We ran PET-OMat-S (machine-learned potential) on PbGe3Se6 (space group Pm) (remark: doubtful: it includes the strain energy of another functional's geometry) and found that its energy of mixing from Ge2Se3 and Pb2Se3 in the R-3m structure is 40.51 meV/atom.